1. Cu4Zr7S16 (R3m), Cu on Zr's site, site 9b at 0.17 0.83 0.89: r2SCAN with HSE06 band edges (remark: further charges may be stable) zero-phonon line for hole capture in charge state -2 0.84 eV, E_rel (h⁺ capture at q = -2) 0.27 eV, average phonon energy for hole capture in charge state -2 12 meV, lower bound on the HR factor for hole capture at charge -2 21.7, classical barrier height E_b for nonradiative h⁺ capture at q = -2 0.32 eV, luminescence band maximum for radiative capture of a hole by the defect with charge -2 0.58 eV
2. AgAl3As2Te2 (P-4m2), (001) surface, half a plane of Ag termination above Te: r2SCAN+rVV10 direction-averaged surface stress (tensile positive) -0.8 N/m
3. BaSrAg2P2 (P-3m1), (10-11) surface, ending in half a plane of Sr over Ag, from the bulk band edges: HSE06 electron affinity χ 1.62 eV
4. CrGe (P213), (111) surface, ending in Cr over 2 Ge and, on the other side, ending in Ge over 3 Cr: r²SCAN avg. surface energy γ_s 1.24 J/m^2, mean direction-averaged surface stress (tensile positive) 0.5 N/m
5. W0.25Mo0.75O3 (P21/c), randomly substituted solid solution: HSE06 calculated energy band gap 2.79 eV
6. Sr2GaTaO6 (I4/m), Si on Ga's site: r2SCAN with HSE06 band edges (remark: further charges may be stable) zero-phonon line for hole capture in charge state 0 4.85 eV, E_rel (h⁺ capture at q = 0) 0.95 eV, average phonon energy for hole capture in charge state 0 83 meV, lower bound on the HR factor for hole capture at charge 0 11.4, classical barrier height E_b for nonradiative h⁺ capture at q = 0 4.03 eV, luminescence band maximum for radiative capture of a hole by the defect with charge 0 3.90 eV
7. scheelite-type LuVO4, Si(V): r2SCAN with HSE06 band edges (remark: further charges may be stable) unpaired electron count at charge +1 0.00, unpaired electron count at charge 0 1, unpaired electron count at charge -1 0.00
8. orthorhombic-I ZrO2 (Pbca), Cr(Zr): HSE06 double acceptor level (−/2−) above E_v 4.23 eV, double acceptor level (−/2−) below E_c 1.15 eV
9. orthorhombic perovskite CaTiO3, Ti(i), in the growth that favours it most: r2SCAN with HSE06 band edges (remark: further charges may be stable; By its imaginary polar vibration the perfect crystal would distort at 0 K, and these numbers are for the undistorted form) defect formation energy of the +4 charge state for E_F at the valence band edge -11.54 eV, defect formation energy of the +3 charge state for E_F at the valence band edge -8.03 eV
10. SrNiSn3 (I4mm), isolated Rh impurity: r²SCAN (remark: it replaces Ni; with a chemical potential of -0.42 eV for the replaced atom) solution energy referenced to the solute's elemental chemical potential -1.23 eV
11. C40 CrSi2 (P6222), (10-10) surface, half a plane of Si termination above Si: r²SCAN E_vac − E_F 4.66 eV [experiment: CrSi2 (P6222): work function 3.7 eV]
12. La2O2(O2) (C2/m), Cl on O's site, site 4i at 0.43 0 0.57, in equilibrium with the phases into which the crystal would decompose: r2SCAN with HSE06 band edges defect formation energy at mid-gap 1.26 eV
13. ordered GeSe0.75S0.25 (P-1), Ta(Ge), site 2i at 0.24 0.62 0.62: DD-RSH-CAM double donor level (2+/+) above E_v 0.35 eV, double donor level (2+/+) below E_c 1.10 eV, donor level (+/0) above E_v 0.69 eV, donor level (+/0) below E_c 0.76 eV, acceptor level (0/−) above E_v 1.11 eV, acceptor level (0/−) below E_c 0.34 eV
14. La2Au3Ga4Al (P-4m2), (001) surface, Au termination above 2 Ga: r²SCAN E_vac − E_F 4.71 eV
15. ordered W0.5Mo0.5S2 (Cmm2), F(S), site 4e at 0 0.12 0.33: r2SCAN+rVV10 with HSE06 band edges donor level (+/0) above E_v 0.71 eV, donor level (+/0) below E_c 0.82 eV, acceptor level (0/−) above E_v 1.34 eV, acceptor level (0/−) below E_c 0.19 eV
16. Ti2Pd2InBi (I-42d), (211) surface, ending in Pd over TiBi and Pd, from the bulk band edges: r²SCAN electron affinity χ 3.92 eV
17. 8H-SiC (P63mc), As on Si's site, site 2b at 1/3 2/3 0.38: HSE06 (remark: further charges may be stable) donor level (+/0) above E_v 2.60 eV, donor level (+/0) below E_c 0.05 eV [experiment: SiC (4H, P63mc): defect level below the conduction band 127 meV (for As, donor, cubic site)]
18. Cu2CdGeS4 (I-42m), (110) surface, half a plane of Cu termination above S: r²SCAN γ_surf 0.67 J/m^2
19. Ta2As (Pnnm), (110) surface, Ta2As termination above Ta and, on the other side, As termination above Ta: r²SCAN avg. surface energy γ_s 1.92 J/m^2, mean direction-averaged surface stress (tensile positive) 3.0 N/m
20. Y2CrO6 (C2/c), (001) surface, YO termination above O, from the bulk band edges: HSE06 electron affinity χ 3.73 eV
21. Ni2MnGa (Fm-3m), (110) surface, ending in Ni2MnGa over Ni2MnGa: r²SCAN E_vac − E_F 4.67 eV
22. X2-Er2SiO5 (C2/c), (20-1) surface, O termination above O, from the bulk band edges: r²SCAN (remark: 4f levels left out) electron affinity χ 1.41 eV
23. La2O2(SO4) (C2/c), Mg on La's site, in the growth that favours it most: r2SCAN with HSE06 band edges defect formation energy of the +2 charge state for E_F at the valence band edge 0.28 eV, defect formation energy of the +1 charge state for E_F at the valence band edge 1.23 eV, defect formation energy of the 0 charge state for E_F at the valence band edge 2.93 eV, defect formation energy of the -1 charge state for E_F at the valence band edge 3.93 eV
24. CoF2 (Fm-3m), (331) surface, F termination above Co, from the bulk band edges: HSE06 electron affinity χ 2.02 eV